Computed values

Mg2Rh (C2/c) was studied in DFT-r2SCAN, where its lattice constant a equals 8.299 Å, its lattice constant b equals 4.950 Å, its lattice constant c equals 6.172 Å, its density equals 5.123 g/cm³, its mean distance to the nearest neighbour equals 2.692 Å and its β of the conventional cell equals 129.2 °.
In3Ge2Bi2 (C2/m, monoclinic) was studied in HSE12s, where its volume equals 28.3 Å³ per atom.